Simulation summary

HSE06-D3(BJ)//r2SCAN+rVV10 with a ωB97M-V cluster correction run on otherwise H-passivated Si(001)-2×1 surface, reaction SiH3CH3(g) → SiH3* + CH3* (dissociative adsorption) at the two atoms of one dimer (bare Si and bare Si), A = 2.36 nm² per surface cell (remark: not checked against measurements) finished: adsorption energy before reaction (negative if bound) = -0.55 eV, reaction energy (from the separated reactants to the product) = -2.42 eV
RPBE//r2SCAN+rVV10 run on α-cristobalite SiO2(101) with 4.9 single silanols per nm², etch step (*O)3SiF + CF2(g) → (*O)2SiF-CF2-*O (CF2 inserting into the Si-O back bond), 1.63 nm² cell (remark: not checked against measurements) finished: adsorption energy before reaction (negative if bound) = -0.12 eV, reaction energy (from the separated reactants to the product) = 0.00 eV